Simulation summary

With r²SCAN, we obtain for N-substituted o-ZrO2 (Pca2₁, polar) with N on 3.12% of anion sites and compensating vacancies on 1.56% of O sites (film normal (111), 0% biaxial strain, Zr32O61N2 supercell, collective polarization reversal by polar-spacer layer role swap) (remark: not checked against measurements) a ΔEsw (switching barrier) of 48.7 meV per formula unit, an energy difference between the reversed and initial states at fixed dopant positions of 32.8 meV per formula unit and a half the switched polarization along c of 48.6 μC/cm2.

With r²SCAN+rVV10, we obtain for polar orthorhombic (Pca21) HfO2 with N on 3.12% of the anion sites and F on 3.12% of the anion sites (stress-free, Hf32O60N2F2 cell, uniform polarization reversal with oxygen crossing the cation planes, through Pbcm) (remark: not checked against measurements) a ΔEsw (switching barrier) of 165.3 meV per formula unit, an energy difference between the reversed and initial states at fixed dopant positions of 11.8 meV per formula unit and a half the switched polarization along c of 67.0 μC/cm2.

With LDA, we obtain for N-substituted o-HfO2 (Pca2₁, polar) with N on 3.12% of anion sites and compensating vacancies on 1.56% of O sites ((001) film at -2% biaxial strain (Hf32O61N2 cell), uniform switching through the Pbcm phase, oxygen moving across the cation layers) (remark: not checked against measurements) a ΔEsw (switching barrier) of 156.9 meV per formula unit, an energy difference between the reversed and initial states at fixed dopant positions of 21.8 meV per formula unit and a half the switched polarization along c of 67.0 μC/cm2.

Calculations on polar orthorhombic (Pca21) HfO2 with Na on 6.25% of the cation sites and compensating vacancies on 4.69% of the O sites (stress-free, one quasi-random Hf30Na2O61 cell, uniform polarization reversal through the tetragonal structure) with r²SCAN+rVV10 (remark: not checked against measurements; the path passes a structure below both polar states; the tetragonal structure is distorted) yield a ΔEsw (switching barrier) of 15.3 meV per formula unit.